Simulation summary

single Pd atom on free-standing monolayer 1H-MoS₂ with one S of the top layer substituted by O | r²SCAN+rVV10 (remark: this method missed its lab check) | E_bind at the most favourable binding site, free-atom reference, positive when bound 2.66 eV | formation energy at the most stable site, referenced to bulk Pd 1.78 eV | energy relative to an adatom on the pristine sheet at its deepest site -0.01 eV
one Pb atom on defect-free freestanding single-layer InSe | rev-vdW-DF2 on r²SCAN+rVV10 geometries (remark: the same calculation in r2SCAN+rVV10 missed its lab check) | E_bind at the most favourable binding site, free-atom reference, positive when bound 1.46 eV | energy at the penetration transition state, referenced to the free atom 0.38 eV
one Pd atom on suspended single-layer 1H-MoTe₂ containing one Mo vacancy | rev-vdW-DF2 on r²SCAN+rVV10 geometries (remark: the same calculation in r2SCAN+rVV10 missed its lab check) | E_bind at the most favourable binding site, free-atom reference, positive when bound 5.67 eV | energy at the penetration transition state, referenced to the free atom -3.16 eV | energy relative to an adatom on the pristine sheet at its deepest site -3.14 eV | relative energy of the pass-through transition state (zero: adatom on pristine sheet) -0.63 eV
lone In atom on a free-standing 1H-MoS₂ sheet, one layer thick, with Nb substituting for one Mo | r²SCAN+rVV10 (remark: this method missed its lab check) | E_bind at the most favourable binding site, free-atom reference, positive when bound 3.29 eV | energy at the penetration transition state, referenced to the free atom 4.79 eV | formation energy at the most stable site, referenced to bulk In -0.64 eV | energy of the penetration transition state referenced to bulk In 7.43 eV | energy relative to an adatom on the pristine sheet at its deepest site -1.89 eV | relative energy of the pass-through transition state (zero: adatom on pristine sheet) 6.19 eV
one Na atom on a suspended graphene membrane with two adjacent carbon atoms missing | HSE06+rVV10 on r²SCAN+rVV10 geometries (remark: the same calculation in r2SCAN+rVV10 missed its lab check) | E_bind at the most favourable binding site, free-atom reference, positive when bound 1.95 eV | energy at the penetration transition state, referenced to the free atom 2.30 eV | energy relative to an adatom on the pristine sheet at its deepest site -1.15 eV | relative energy of the pass-through transition state (zero: adatom on pristine sheet) 3.10 eV
Cu in Fm3̄m, cubic, Rh_Cu + O_i defect complex, cell with 108 lattice sites, defect–defect distance 2.06 Å, 4 bridging host atoms, O 5-fold coordinated to Cu | RPBE on rescaled r²SCAN geometries (remark: not checked against measurements) | binding energy (positive for attraction) -0.231 eV
one Mn atom on free-standing monolayer 1H-WSe2 with a vacancy of one W and three of its Se neighbours (cut from the upper face) | r²SCAN+rVV10 (remark: this method missed its lab check) | E_bind at the most favourable binding site, free-atom reference, positive when bound 4.19 eV | energy at the penetration transition state, referenced to the free atom -4.12 eV | formation energy at the most stable site, referenced to bulk Mn -0.74 eV | energy of the penetration transition state referenced to bulk Mn -0.67 eV | energy relative to an adatom on the pristine sheet at its deepest site -3.68 eV | relative energy of the pass-through transition state (zero: adatom on pristine sheet) -3.61 eV
one Cu atom on free-standing monolayer 1H-MoS2 with three empty S columns about one ring | r²SCAN+rVV10 (remark: this method missed its lab check) | E_bind at the most favourable binding site, free-atom reference, positive when bound 3.98 eV | energy at the penetration transition state, referenced to the free atom -2.70 eV | formation energy at the most stable site, referenced to bulk Cu 0.16 eV | energy of the penetration transition state referenced to bulk Cu 1.43 eV | energy relative to an adatom on the pristine sheet at its deepest site -2.20 eV | relative energy of the pass-through transition state (zero: adatom on pristine sheet) -0.92 eV
Cs (single atom) / free-standing pristine 1L 1H-WS₂ | r²SCAN+rVV10 (remark: this method missed its lab check) | E_bind at the most favourable binding site, free-atom reference, positive when bound 1.72 eV | energy at the penetration transition state, referenced to the free atom 13.63 eV | formation energy at the most stable site, referenced to bulk Cs -0.94 eV | energy of the penetration transition state referenced to bulk Cs 14.41 eV
isolated Nb atom on a suspended pristine 1T-TiS₂ monolayer | HSE06+rVV10 on r²SCAN+rVV10 geometries (remark: the same calculation in r2SCAN+rVV10 missed its lab check; a lower state that displaces an atom of the sheet isn't counted) | E_bind at the most favourable binding site, free-atom reference, positive when bound 5.94 eV
single Al atom on unsupported pristine monolayer hexagonal BN at 4% equibiaxial tensile strain | HSE06+rVV10 on r²SCAN+rVV10 geometries (remark: the same calculation in r2SCAN+rVV10 missed its lab check) | E_bind at the most favourable binding site, free-atom reference, positive when bound 0.39 eV | energy at the penetration transition state, referenced to the free atom 4.45 eV
single Cs atom on freestanding 1H-phase MoS₂ monolayer with two S vacancies on opposite faces at nearest sites | HSE06+rVV10 on r²SCAN+rVV10 geometries (remark: the same calculation in r2SCAN+rVV10 missed its lab check) | E_bind at the most favourable binding site, free-atom reference, positive when bound 3.34 eV | energy at the penetration transition state, referenced to the free atom 4.23 eV | energy relative to an adatom on the pristine sheet at its deepest site -1.16 eV | relative energy of the pass-through transition state (zero: adatom on pristine sheet) 6.41 eV